Simulation summary

Crystal; Space group; Case; experiment; Functional; Remark; Result
As4Sb2Zn3; No. 96; -; -; r2SCAN+rVV10; -; energy of formation -0.14 eV/atom
Ba2Co3O8(101); No. 121; -; -; r2SCAN; may be polar; surface energy 0.59 J/m2
MnNb6O4; No. 123; double counting: following, bands: r2scan, kelvin: 600; -; r2SCAN+DMFT at 600 K, paramagnetic; -; "paramagnet's gap by DMFT 0.0 eV; paramagnet's largest lasting local moment along one axis by DMFT 3.19 μB; largest instantaneous local moment along one axis by DMFT 3.50 μB"
HfNaO6RbTe; No. 216; -; -; r2SCAN+rVV10; -; bulk modulus 179 GPa
germanium(IV) nitride(121); No. 74; -; -; r2SCAN; -; ionization energy 5.30 eV
As8Be7Mg5; No. 12; -; -; r2SCAN+rVV10; -; energy of formation -0.46 eV/atom
Mo3N4; No. 57; -; -; r2SCAN; -; volume 10.9 Å³/atom
AsTeBr; F-43m; -; -; r2SCAN+rVV10; -; "density 5.28 g/cm³; energy above competing phases 41 meV/atom; cohesive energy 2.56 eV/atom"
F6In2Si; No. 225; -; -; r2SCAN+rVV10; -; "shear modulus 3 GPa; Young's modulus 10 GPa"
CrO4W; No. 65; -; -; r2SCAN+U; -; bulk modulus 245 GPa
Ir2O5Sr; No. 63; -; -; r2SCAN; -; volume 12.8 Å³/atom
Ba4CoS5; No. 123; -; -; r2SCAN; -; energy of formation -1.75 eV/atom
BP5Si3; No. 1; -; -; r2SCAN+rVV10; -; energy of formation -0.15 eV/atom
O5SiTe; No. 5; -; -; r2SCAN+rVV10; -; energy of formation -1.88 eV/atom
FNW; No. 143; -; -; r2SCAN; -; "largest atomic moment 0.61 μB; magnetisation 0.00 T; size of the spin polarisation at Fermi level 32 %"
BCN; No. 10; -; -; r2SCAN; -; bulk modulus 398 GPa
CrFe3Mo4Pt8; No. 123; -; -; r2SCAN; -; net moment 0.44 μB/atom
BrCl3Sb; No. 1; -; -; optB86b-vdW; -; "density 3.32 g/cm³; energy above competing phases 57 meV/atom"
SrInSi; Pnma; no spin; -; r2SCAN; -; "density 4.84 g/cm³; cohesive energy 3.43 eV/atom; states at Fermi level 0.243 per eV per atom"
tetragonal niobyl phosphate; -; -; -; HSE06; -; theoretical band gap 4.97 eV
C6Ga3Nb; No. 221; -; -; r2SCAN; -; energy of formation 0.94 eV/atom
Z-phase CrNTa; No. 129; double counting: following, bands: r2scan, kelvin: 600; -; r2SCAN+DMFT at 600 K; -; magnetic ions' share of the states at the poorer edge of the gap by DMFT, taken as 0 if there is no gap or a wide band sets it 0.00 %
Cu2O6RuZr; No. 1; -; -; r2SCAN; -; "largest atomic moment 1.01 μB; magnetisation 0.00 T; size of the spin polarisation at Fermi level 0.00 %"
MnNb7Se14; No. 174; -; -; r2SCAN+rVV10; -; volume 22.9 Å³/atom
OSc4(010); No. 64; -; -; r2SCAN; -; work function 3.49 eV
Be3Co2CuNi; No. 107; double counting: fixed, bands: r2scan, kelvin: 600; -; r2SCAN+DMFT at 600 K with a fixed double counting, paramagnetic; -; "paramagnet's gap by DMFT 0.0 eV; paramagnet's largest lasting local moment along one axis by DMFT 0.40 μB; largest instantaneous local moment along one axis by DMFT 1.41 μB"
AlH5Mg; No. 14; -; -; r2SCAN; -; bulk modulus 46 GPa
Ag2ZnSiS4; Pc; -; -; r2SCAN+rVV10; -; bulk modulus 71 GPa
Al4Cr4NbV3(10-12); No. 164; -; -; r2SCAN; -; surface energy 2.17 J/m2
Fe7H5O12; No. 8; -; -; r2SCAN+U+rVV10; the magnetic order is undecided; net moment 0.12 μB/atom
CsAg(NO3)F; P-6m2; -; -; r2SCAN; -; net moment 0.00 μB/atom
tungstic oxide; No. 173; -; WO3 (P21/c): density 7.3 g/cm³, cohesive energy 2439.8 kJ/mol, or 6.3217 eV per atom (atomisation enthalpy at 298 K); r2SCAN+rVV10; -; "density 6.61 g/cm³; energy above competing phases 21 meV/atom; cohesive energy 6.52 eV/atom"